First-principles data

When H interstitial in amorphous InGaZnO4 is calculated with HISS (remark: a learned potential made the glass; not checked against measurements; in r2SCAN it would probably ionise first at some sites), the σ(Ea,min) over sites for a single metal-to-metal H hop, q = -1 is 0.39 eV. We ran HSE06 on an O vacancy holding two H in amorphous In-Ga-Zn oxide (In:Ga:Zn = 1:1:4) (remark: a learned potential made the glass; not checked against measurements; a larger cell would probably lower r2SCAN's barrier at some sites) and found that its standard deviation among sites of the lowest energy barrier for two metal-bonded hydrogen atoms to combine into H2 in a single hop (charge 0) is 0.31 eV.